Simulation summary

crystal  system  functional  remark  result
clean (0001)-oriented α-Al2O3 surface  Al atom (bonded to 3 Cl, and to 3 O of the surface) of intact adsorbed AlCl3, coverage 0.73 per nm²  r2SCAN+rVV10  -  internuclear distance of the aluminum-chlorine bond 2.39 Å; smallest r(Al–O) to a substrate atom 1.87 Å; longest Al–O bond length to the surface 1.88 Å; height z (z = 0 at the top heavy atom of the adsorbate-free surface) 1.1 Å
bare Co(0001) surface  Al atom (in AlCl; bonded to Cl, and to 3 Co of the surface) of reacted AlCl3 (split into AlCl (on Co) and 2 × Cl (on Co)), coverage 1.19 per nm²  r2SCAN+rVV10  other products may be lower  internuclear distance of the aluminum-chlorine bond 2.08 Å; smallest r(Al–Co) to a substrate atom 2.36 Å; longest Al–Co bond length to the surface 2.49 Å; height z (z = 0 at the top heavy atom of the adsorbate-free surface) 1.9 Å
fully oxygen-covered TiN(111), with the O adatoms extending the N sublattice and a third of them carrying H  Al atom (bonded to 3 Cl, and to O of the surface) of intact adsorbed AlCl3, coverage 1.08 per nm²  r2SCAN+rVV10  an idealized termination  internuclear distance of the aluminum-chlorine bond 2.15 Å; bond length between adsorbate Al and surface O 1.81 Å; height z (z = 0 at the top heavy atom of the adsorbate-free surface) 1.9 Å